Simulation summary

When the (100) surface of CdZn2S2Se in Imm2 (6.0 Å film) is calculated with DFT (PBE), the ionisation energy is 5.80 eV.
When a (101̄0)-oriented surface of wurtzite copper monochloride in P6₃mc, hexagonal (film 6.6 angstroms in thickness) is calculated with DFT (PBE), the electron affinity (EA) is 4.03 eV.
We ran DFT-LDA on a neutral oxygen vacancy (VO) (next to 6 Mg) in rhombohedral ordered Mg₀.₅Zn₀.₅O in R3̄m, rhombohedral (32-atom supercell, referenced to the pure elements) (remark: doubtful: it includes the strain energy of another functional's geometry) and found that its E_form is 7.49 eV.
Experiment gives AlLiSi2O6 (C2/c) a formation enthalpy of -729.4 kcal/mol, or -3.163 eV/atom (α-spodumene). We ran SevenNet-0 (machine-learned potential) on spodumene (AlLiSi₂O₆) and found that its ΔEf is -2.81 eV per atom.
As measured, AlN (wurtzite, P63mc) has an electron affinity of 1.9 eV (298 K). We ran PBE+D4 on a (1 1 0)-oriented surface of rocksalt aluminium nitride (film 12.9 angstroms in thickness) and found that its electron affinity (EA) is 3.47 eV.
When a neutral tungsten vacancy (VW) in trigonal ordered W₀.₂₅Mo₀.₇₅N in P3̄m1, trigonal (32 atoms/cell) is calculated with WC, the average DOS within approximately ±0.4 eV of the Fermi level is 0.379 states/eV per atom.
We ran DFT (r2SCAN) on FeCuCo2Mn2Ni2 in P4mm and found that its magnetization M is 1.82 μB/atom.
When a sheet of monoclinic ordered SnS₁.₅Se₀.₅ in Pm, monoclinic (layer count 3) is calculated with PBE+D3(BJ) (remark: doubtful), the electron affinity (EA) is 5.30 eV.
We ran DFT (PBEsol) on the (11-20) surface of ScAlP2 in P3m1 (6.0 Å film) and found that its surface formation energy is 0.85 J/m².
We ran r2SCAN+D3(BJ)-ATM on a neutral gallium vacancy (VGa) in monoclinic SnAl₂Ga₂O₈ in C2/m, monoclinic (39-atom supercell, referenced to the pure elements) and found that its E_form is 10.61 eV.
Experiment gives BAs (cubic, F-43m) a band gap of 2.1 eV (single crystal, (110) face, approximate, interior of cleaved surface, p-type, possible tip-induced band bending, scanning tunnelling spectroscopy). We ran hybrid DFT (HSE06) on the (110) surface of cubic BAs in F-43m (5.1 Å film) and found that its calculated bandgap is 0.00 eV.
When GeSb2SeTe3 in R3m is calculated with hybrid DFT (HSE06), the calculated bandgap is 0.42 eV.